When BiLi2ScTe4 (P2/m) is calculated with PBEsol, the S-wave velocity of the polycrystalline material is 1.913 km/s and the Debye temperature from elastic constants is 210.9 K.
When FeMn2Ni (Pmm2) is calculated with SG4 (remark: without LO-TO splitting), the top zone-centre optical mode is 336 cm⁻¹.
We ran PET-MAD-S 1.6 (machine-learned potential) on Ag2CuPt3 (P-3m1) (-1% uniaxial strain along [11-20]) and found that its E(ε) − E(0) is 1.095 meV/atom and its σ (uniaxial, tension positive) is -2.381 GPa.
When Na2O6OsSr (Fm-3m) is calculated with HSE06 (remark: doubtful), the hole effective mass (harmonic mean over directions) is 2.822 m0.
We ran HSE06 on KNa3SiCN4 (Cm) (remark: doubtful: it includes the strain energy of another functional's geometry) and found that its mixing enthalpy with respect to C2/m K4SiCN4 and C2/m Na4SiCN4 is 23.93 meV/atom.
When Hf2Se8SnTi (C2/m) is calculated with LDA (remark: doubtful: it includes the strain energy of another functional's geometry), the formation energy per atom is -0.98 eV atom⁻¹.
When AgPd2Sn (Fm-3m) is calculated with HSE06, the density of states N(E) averaged over approximately EF ± 0.2 eV is 0.311 states/eV per atom and the Fermi-surface average of vF is 11.56 10⁵ m/s.
We ran r2SCAN on Cu3Mg2S4Te (R3m) and found that its lattice constant a is 3.839 Å, its lattice constant c is 49.19 Å, its ρ is 3.928 g/cm3, its average nearest-neighbour interatomic distance is 2.340 Å, its shortest Te–neighbor distance in the first coordination shell is 2.733 Å and its longest center-to-vertex distance in the Te coordination polyhedron is 2.878 Å.
When ordered BeSe0.5Te0.5 (P-4m2) is calculated with r2SCAN, the mean atomic volume is 19.9 A^3/atom.
When AgAuInY (F-43m) is calculated with LDA, the density of states N(E) averaged over approximately EF ± 0.2 eV is 0.350 states/eV per atom, the VRH shear modulus G is 29.36 GPa, the E_Hill is 80.91 GPa, the elastic stiffness constant C11 is 129.2 GPa, the elastic stiffness constant C12 is 101.2 GPa and the elastic stiffness constant C44 is 47.98 GPa.
When AsGa3InN3 (Cm) (+1% biaxial strain in the (010) plane) is calculated with r2SCAN, the longest center-to-vertex distance in the As coordination polyhedron is 2.555 Å and the lattice strain Δd/d0 of the (010) planes is -0.632 %.
We ran PBEsol on Al2O6SnZn (R3) and found that its lowest q = 0 optical phonon frequency ν_opt (minus sign if imaginary) is 136.1 cm⁻¹, its average ε∞ is 4.074, its long-wavelength refractive index n∞ averaged over polarisation directions is 2.018 and its ne − no is -0.056.
When GaNY3 (Pm-3m) (+0.8% uniaxial strain along [001]) is calculated with r2SCAN, the phonon-limited basal-plane resistivity at 300 K is 27.67 μΩ cm, the phonon-limited electrical resistivity ρc at 300 K is 27.57 μΩ cm, the electron-phonon mass enhancement parameter λ is 0.244 and the conduction-electron mean free path at 300 K is 8.525 nm.
Experimentally, ZrGe (Pnma) has a resistivity of 61.8 μΩ cm (298 K). We ran r2SCAN on zirconium monogermanide (Fm-3m) and found that its electron-phonon resistivity at 300 K is 28.5 μΩ cm.
When CdMg3SeTe3 (P3m1) is calculated with PBEsol (remark: without LO-TO splitting), the top zone-centre optical mode is 297 cm⁻¹.
When CuOSSc (R-3m) is calculated with PBEsol, the formation energy per atom is -1.99 eV atom⁻¹.